Simulation summary

At the r²SCAN+rVV10 level, 4H-SiC(000-1) with one H on each top C atom, after adsorbing 6.1 HF per nm² (0.98 nm² supercell) (remark: a rebuilt layer, which a real surface needn't reach; on the hexagonally stacked one of this polytype's two terraces) shows a number of broken back bonds per cell of 6.

According to r²SCAN+rVV10, α-Al2O3(1-102) (initially bare) after replacement of 1.6 O/nm² with 2 F per O (1.22 nm² supercell) (remark: a rebuilt layer, which a real surface needn't reach) has a number of broken back bonds per cell of 2.

According to r²SCAN+rVV10, initially unpassivated rhodium (100) surface with nitrogen adsorbed to an areal density of 13.9 atoms/nm² (1.15 nm² supercell) (remark: a rebuilt layer, which a real surface needn't reach; its electronic state is in doubt; r2SCAN+rVV10's magnetism here may be an artefact) has a number of broken back bonds per cell of 20.

According to r²SCAN+rVV10, Si(100)-(2×1), with one Br on each dimer atom, after replacing 0.8 Br per nm² by F (1.18 nm² cell) has a number of broken back bonds per cell of 0.

At the r²SCAN+rVV10 level, a reconstruction of the clean β-phase Si3N4 (0001) face, with 1.3 N removed per nm² and 3 Br put in place of each (1.50 nm² supercell) (remark: a rebuilt layer, which a real surface needn't reach) shows a number of broken back bonds per cell of 5.

At the r²SCAN+rVV10 level, Cl adsorbed on clean GaAs(110), coverage 3.0 nm⁻² (1.35 nm² supercell) (remark: a rebuilt layer, which a real surface needn't reach) shows a number of broken back bonds per cell of 4.

According to r²SCAN+rVV10, initially unpassivated niobium (110) surface with oxygen adsorbed to an areal density of 1.1 atoms/nm² (0.92 nm² supercell) has a number of broken back bonds per cell of 0.

At the r²SCAN+rVV10 level, initially clean NiSi(010) (Pnma setting, b the shortest axis) after adsorption of 3.5 S/nm² (1.13 nm² supercell) (remark: a rebuilt layer, which a real surface needn't reach; the starting surface has a lower form) shows a number of broken back bonds per cell of 4.

According to r²SCAN+rVV10, tetragonal SrTiO3(001) with a TiO2 top layer, originally bare, after O-to-F substitution of 5.0 O per nm² at 2 F per replaced O (1.21 nm² supercell) (remark: a rebuilt layer, which a real surface needn't reach; the slab may be too thin) has a number of broken back bonds per cell of 4.

At the r²SCAN+rVV10 level, fluorinated anatase TiO2(001), with 4.7 terminal F per nm², after adsorbing 4.7 HF per nm² (1.28 nm² cell) (remark: a rebuilt layer, which a real surface needn't reach) shows a number of broken back bonds per cell of 4.